chalcopyrite magnesium silicon nitride(110) [I-42d], film thickness 4.9 Å | DFT-PBEsol | average distance from each atom to its closest neighbor 1.767 angstrom | slab thickness between the outermost nuclei 3.617 angstrom | minimum interatomic distance 1.643 angstrom
Al4GaInB2P8 [Pm] | DFT-PBE | heat of formation -0.33 eV atom⁻¹
Ti2ZrPb3O9 [Pmm2], fluorine dopant on an oxygen site (FO) (site 2 of 6), sublattice concentration 1/18 | DFT-HSE06 (remark: doubtful) | total spin magnetic moment of the cell 0.000 Bohr magnetons | largest atomic spin magnetic moment 0.000 Bohr magnetons
Ga2S2Te [I41md], neutral gallium self-interstitial (Ga_i), 30 atoms per supercell | PBE+D3(BJ) | calculated largest spacing between adjacent energy levels near the Fermi level 0.691 eV | calculated occupied-unoccupied gap 0.000 eV
alpha-cristobalite silica(001), film thickness 8.9 Å | DFT-PBE | E_vac − E_VBM 8.15 eV; vs expt.: SiO2 (amorphous): ionisation energy 9.4 eV
TiGeO4(010) [Cmmm], film thickness 9.6 Å | DFT-PBEsol | E_vac − E_VBM 7.47 eV
Al2ScN3(10-10) [P-3m1], film thickness 9.1 Å | BLYP | CBM depth below vacuum 2.38 eV
Ti8C5 [R-3m] | DFT-r2SCAN | electronic DOS in a window of about ±0.4 eV centered on the Fermi energy 0.460 states/eV per atom